rev-vdW-DF2 predicts that CpH adsorbed on Ru(10-11) (remark: this method missed its lab check; some starts fell apart, so it may be short-lived) has an adsorption energy (negative values indicate binding) of -2.74 eV and a reaction energy of formation from gaseous CH4 and gaseous H2 of 3.26 eV.
RPBE-D3//r2SCAN+rVV10 predicts that trisilylamine adsorbed on Si(111), with one CH3 on each top Si atom (coverage 0.87 × 10¹⁴ cm⁻², molecular state) (remark: not checked against measurements) has an E_ads (negative for stable adsorption) of -0.37 eV.
RPBE-D3//r2SCAN+rVV10 gives GaEt3 adsorbed on fluorinated α-Al2O3(0001), with 15.3 bridging F per nm² (coverage 0.73 × 10¹⁴ cm⁻², molecular state) (remark: not checked against measurements) an E_ads (negative for stable adsorption) of -0.59 eV.
rev-vdW-DF2//r2SCAN+rVV10 gives atomic Cl adsorbed on α-cristobalite SiO2(101) with 4.9 NH2 per nm² (θ = 0.61 nm⁻²) (remark: not checked against measurements; the surface is metastable, as it has a lower form) an E_ads (negative for stable adsorption) of -0.99 eV and an adsorption energy E_ads, with ½ E(Cl2) as the adsorbate reference of 0.43 eV.